Calculated properties

According to HSEsol, a neutral Ar interstitial in GdMnGe2O7 (Cmme) (44-atom cell) has a calculated widest gap near the Fermi level of 3.440 eV, a calculated gap between filled and empty levels of 3.440 eV, a net spin moment of the cell of 44 μB and a largest spin moment on one atom of 6.931 μB.
At the DD-RSH-CAM level, a neutral Hg vacancy defect in mercury(II) molybdate (C2/c, #15) (24-atom simulation cell) (remark: doubtful: the moment doesn't fit the electron count, so bands are partly filled on this k-mesh) shows a calculated widest gap near the Fermi level of 2.965 eV, a calculated gap between filled and empty levels of 0.000 eV, a net spin moment of the cell of 1.25 μB and a largest spin moment on one atom of 0.557 μB.
According to HSE06, AgNb3O8 (Cm, #8) has a calculated widest gap near the Fermi level of 3.180 eV and a calculated gap between filled and empty levels of 3.180 eV.
At the LDA level, a neutral Al-on-Zn antisite in Zn3Al2Te6 (R3) (33-atom cell) shows a calculated widest gap near the Fermi level of 1.261 eV and a calculated gap between filled and empty levels of 0.000 eV.
At the HSE06 level, neutral Zn on the Mg site in ordered Mg0.25Zn0.75Se0.25Te0.75 (Pmm2, #25) (32-atom simulation cell) shows a calculated widest gap near the Fermi level of 2.109 eV and a calculated gap between filled and empty levels of 2.109 eV.
According to r2SCAN, Nb incorporated on the Zn sublattice in LiNbO3-type zinc metastannate (R3c, #161) (site fraction 1/8) has a calculated widest gap near the Fermi level of 1.269 eV and a calculated gap between filled and empty levels of 0.000 eV. In the lab, undoped ZnSnO3 (R3c) shows a band gap of 3.4 eV.
According to r2SCAN+rVV10, Ir incorporated on the Ti sublattice in LN-type zinc metatitanate (site fraction 1/8) has a calculated widest gap near the Fermi level of 1.287 eV and a calculated gap between filled and empty levels of 0.315 eV. When undoped ZnTiO3 (R-3) is measured, the band gap is 3.06 eV.
According to optB88-vdW, AuAgS4 (P2/c, #13) has a calculated widest gap near the Fermi level of 0.365 eV and a calculated gap between filled and empty levels of 0.365 eV.